Computed values

Mg2Cd2Zn3HgTe8 (Cm)
functional: r2SCANh
calculated band gap: 1.9 eV

MgCdZnO₃ (P3m1), under -1% of biaxial strain in the (0001) plane
functional: SCAN
calculated widest gap near the Fermi level: 1.629 eV
calculated gap between filled and empty levels: 1.629 eV

TaAg₄W₃ (Im3̄m)
functional: PBE
remark: doubtful: the cell and its end members may not have kept one structure
energy of mixing from Ta5W3 and Ag5W3 in the Im-3m structure: 213.7 meV/atom

(100) Li₂AgCd surface (F4̄3m), 4.6 Å film
functional: PBE+D3
remark: doubtful: it includes the strain energy of another functional's geometry
surface energy: 1.0 J/m2

Hf₄CN₃ (Cmmm), Mo on the Hf site (next to 2 C and 4 N), 1 in 16
functional: r2SCAN
lattice constant a: 6.417 Å
lattice constant b: 9.061 Å
lattice constant c: 3.204 Å
mean distance from the doped site to its 6 nearest neighbours: 2.296 Å
change in volume per atom: -0.725 %

ScCoTe (F-43m), (110) surface, 4.3 Å film
functional: PBE
ionization energy: 3.5 eV

C49 hafnium digermanide, Bi on the Ge site (6-fold site), 12.5% Bi
functional: PBEsol
lattice constant a: 3.886 Å
lattice constant b: 14.96 Å
lattice constant c: 3.845 Å
mean distance from the doped site to its 6 nearest neighbours: 2.843 Å
change in volume per atom: 6.577 %

Chevrel-phase BaMo₆S₈, neutral S vacancy (4-fold site), 30-atom cell
functional: r2SCAN
mean outward shift of the defect site's first shell of neighbours: 0.075 Å
largest shift of a host atom: 0.169 Å

CaAlBSnO₆ (R3)
functional: HSE06@PBE
calculated band gap: 4.8 eV

TiNbC₂ (R3̄m)
functional: PBEsol
density of states within about 0.2 eV of the Fermi level: 0.312 states/eV per atom
mean Fermi velocity: 6.182 10⁵ m/s

InSbSe₃, sheet
functional: PBE
ionization energy: 5.3 eV

carborundum (SiC) (C2/m), (100) facet, 19.9 Å film
functional: LDA
calculated smallest direct gap: 0.852 eV
measured: bulk SiC (3C, F-43m): smallest direct gap 6.0 eV (298 K)

wurtzite InN (P63mc), (10-10) surface, 12.3 Å film
functional: r2SCAN+rVV10
electron affinity: 4.9 eV
measured: InN (P63mc): electron affinity 5.8 eV (approximate value)

Ni3Al4 (C2/m), (001) surface, 9.0 Å film
functional: AM05
work function: 4.2 eV

fcc La (Fm-3m), (001) surface, 15.4 Å film
functional: PBEsol
work function: 2.9 eV
measured: La (P63/mmc): work function 3.4 eV (polycrystal, preferred literature value)

YScInN3 (Imm2), (010) surface, 4.7 Å film
functional: optB88-vdW
remark: doubtful: it includes the strain energy of another functional's geometry
surface energy: 1.1 J/m2